Computed values

Cs3Cl2Br (#187) (uniaxial strain ∥ [0001]: +1.6%, transverse dimensions constant) was studied in HSE06@PBE, where its theoretical minimum vertical band gap equals 5.615 eV.
beta-caesium tin bromide (biaxial ε∥ = +3%, (001) plane) was studied in DFT-PBEsol, where its theoretical minimum vertical band gap equals 0.515 eV.